DFT results

compound; symmetry; system; theory; remark; result
Cd3ZnS3Te; P3m1; +2% uniaxial strain along [11-20], other dimensions held; N12; -; "E_strained − E_unstrained 1.510 meV atom⁻¹; axial stress under uniaxial loading (tensile positive) 1.401 GPa"
HfTiAg10; I4/mmm, no. 139; -1% uniaxial strain along [001]; MACE-MPA-0 (machine-learned potential); -; "E_strained − E_unstrained 0.190 meV atom⁻¹; axial stress under uniaxial loading (tensile positive) -0.338 GPa"
AgInTe2; I-42d, no. 122; +1% biaxial strain in the (100) plane, other dimensions held; DFT-PBEsol; -; "E_strained − E_unstrained 1.880 meV atom⁻¹; mean biaxial stress (tension positive) 0.903 GPa"
Co4FePtNi12; P-1, no. 2; +2% uniaxial strain along [100]; MACE-MPA-0 (machine-learned potential); -; "E_strained − E_unstrained 3.768 meV atom⁻¹; axial stress under uniaxial loading (tensile positive) 5.317 GPa"
In3S4; Fd-3m, no. 227; +2% biaxial strain in the (001) plane, other dimensions held; DFT (r2SCAN); doubtful; E_strained − E_unstrained 7.277 meV atom⁻¹
hexagonal close-packed Al; -; +5.4% shear strain between [0001] and [11-20]; BEEF-vdW; doubtful: the k-mesh, or the interpolation on it, may be too coarse; "E_strained − E_unstrained 2.907 meV atom⁻¹; shearing stress 0.532 GPa"
Sn2Ge5Se3Te4; Cm; +1% biaxial strain in the (100) plane; DFT (r2SCAN); -; "E_strained − E_unstrained 1.346 meV atom⁻¹; mean biaxial stress (tension positive) 0.855 GPa"
CaGa4O7; C2/c, no. 15; +3% shear strain between [100] and [010]; GFN1-xTB (tight binding); -; "E_strained − E_unstrained 0.883 meV atom⁻¹; shearing stress 0.713 GPa"
Ta2Co2Al; P4/mbm; -1.5% biaxial strain in the (001) plane; DFT-PBEsol; doubtful; E_strained − E_unstrained 5.151 meV atom⁻¹
Ag6AsPO8; R3; -3% biaxial strain in the (10-10) plane; DFT (r2SCAN); -; "E_strained − E_unstrained 2.736 meV atom⁻¹; mean biaxial stress (tension positive) -0.792 GPa"
X2-Y2SiO5; C2/c; -1% biaxial strain in the (001) plane; DFT (r2SCAN); -; "E_strained − E_unstrained 2.185 meV atom⁻¹; mean biaxial stress (tension positive) -2.315 GPa"
TaMo2W3Al2; C2; -0.5% biaxial strain in the (001) plane; EAM (force field); -; "E_strained − E_unstrained 1.244 meV atom⁻¹; mean biaxial stress (tension positive) -2.381 GPa"
RhCo6; C2/m, no. 12; +1% biaxial strain in the (001) plane; PET-OMat-S (machine-learned potential); -; "E_strained − E_unstrained 2.404 meV atom⁻¹; mean biaxial stress (tension positive) 3.383 GPa"
VPtGa; Cmcm, no. 63; -4.5% uniaxial strain along [010]; MACE-MPA-0 (machine-learned potential); -; "E_strained − E_unstrained 18.02 meV atom⁻¹; axial stress under uniaxial loading (tensile positive) -9.841 GPa"
Hf3PtSe8; P1, no. 1; -1% biaxial strain in the (001) plane; rev-vdW-DF2; -; "E_strained − E_unstrained 1.325 meV atom⁻¹; mean biaxial stress (tension positive) -0.847 GPa"
Sn4Ge2Se3Te3; P2/m; +0.5% biaxial strain in the (001) plane; DFT-PBEsol; -; "E_strained − E_unstrained 0.295 meV atom⁻¹; mean biaxial stress (tension positive) 0.389 GPa"